Calculated properties

| compound | symmetry | case | theory | remark | result |
|---|---|---|---|---|---|
| In3Bi2SbS6 | Cm, No. 8 | - | LDA | doubtful | average electron effective mass 0.23 mₑ |
| CsRb2IrO4 | I-4m2, No. 119 | neutral O vacancy, periodic cell with 32 atoms | HISS | - | calculated energy separation between the highest filled and lowest empty states 0.716 eV; maximum local spin moment 1.487 μ_B |
| ordered PtSe1.2Te0.8 | P-3m1, No. 164 | Nb substitutional on Pt (next to 3 Se and 3 Te), 1 of 20 replaced | r2SCAN+D3(BJ) | - | DOS within ~0.4 eV of EF 0.347 states/eV per atom |
| Pd2Au3CuSn6 | C2/m, No. 12 | (110) slab, 12.3 Å thick film | vdW-DF-C09 | doubtful: it includes the strain energy of another functional's geometry | surface energy 1.17 J/m² |
| Sn5HgSe6 | C2/m, No. 12 | (010) slab, 6.3 Å thick film | LDA | - | DOS within ~0.2 eV of EF 0.302 states/eV per atom |
| Y4IrSi7 | P-6m2, No. 187 | pair in the middle configuration | optB88-vdW | doubtful: it includes the strain energy of another functional's geometry | defect pairing energy (negative when pairing is favourable) 0.791 eV |
| CrGaSe3 | Cmc21 | - | r2SCAN+rVV10 | - | average electron effective mass 0.74 mₑ |
| AuAgS4 | P2/c | neutral Ag-on-Au antisite, 24-atom cell | DD-r2SCANH | - | calculated energy separation between the highest filled and lowest empty states 0.430 eV |
| Ga2Al3N4P | R3m, No. 160 | - | r2SCAN | - | a-axis length 3.252 Å; cell length c 40.67 Å |
| Ta7Mo | I4/mmm, No. 139 | - | r2SCAN+rVV10 | - | DOS within ~0.2 eV of EF 1.136 states/eV per atom |
| SrSiV2O8 | P-3 | - | LDA+U | - | single-crystal elastic constant C33 130.7 GPa; single-crystal elastic constant C44 56.75 GPa; Poisson's ratio (Voigt–Reuss–Hill average) 0.149; polycrystalline longitudinal sound velocity 5.070 km/s; S-wave velocity of the polycrystalline material 3.256 km/s; Debye temperature ΘD from the average sound velocity 463.4 K |
| NbWTi2C4 | R-3m | - | r2SCAN | - | DOS within ~0.4 eV of EF 0.329 states/eV per atom |
| Fe5Ga | C2/m | (110) surface, 10.4 Å film | HISS | doubtful: it includes the strain energy of another functional's geometry | surface energy 1.86 J/m² |
| Co4PdNi3 | C2/m, No. 12 | - | PET-OMat-S (machine-learned potential) | without LO-TO splitting | highest Γ-point phonon frequency 298 cm-1 |
| Y2IrNi3Ga4 | C222 | Pt substituting for Ni (4-fold site), 1 in 9 | vdW-DF3-opt1 | - | DOS within ~0.4 eV of EF 0.598 states/eV per atom |
| MnGaSn | - | (001) film, about 12 Å thick, with In for the outermost Sn | r2SCAN | - | electron work function 4.40 eV |
| CuSn2SeS3 | R-3m | neutral C interstitial, 28-atom cell, from the pure elements | r2SCAN | - | defect formation energy 2.77 eV |
| Cu6Zn6In | C2/m, No. 12 | neutral Zn vacancy (site 1 of 3), 26 atoms per supercell, pure elements as reference | HSE06 | doubtful: it includes the strain energy of another functional's geometry | defect formation energy 0.77 eV |
| Nb4Ru8LiIn3 | Pm-3m, No. 221 | - | PBEsol | - | DOS within ~0.4 eV of EF 0.603 states/eV per atom; ΔE_mix vs. Fm-3m NbRu2Li and Fm-3m NbRu2In 15.68 meV/atom |
| TaCoCuAl | F-43m, No. 216 | Ir substitutional on Co, 1 of 8 replaced | HSE06 | - | calculated maximum gap around the Fermi energy 0.355 eV; calculated energy separation between the highest filled and lowest empty states 0.355 eV |
| YMnGeO5 | P-1, No. 2 | neutral Mn-on-Ge antisite, periodic cell with 32 atoms | r2SCAN | - | net spin magnetic moment per cell 5 μ_B; maximum local spin moment 3.398 μ_B |
| rock-salt ScSe | Fm-3m | (110) surface, 3.8 Å film | HSE06 | doubtful: it includes the strain energy of another functional's geometry | surface energy 0.80 J/m² |
| TaPt2SSe5 | P3m1, No. 156 | - | r2SCAN+D3(BJ) | - | a-axis length 3.614 Å; cell length c 17.06 Å |
| V2Te3 | R-3c, No. 167 | - | LDA | - | DOS within ~0.4 eV of EF 0.863 states/eV per atom; maximum local spin moment 2.154 μ_B |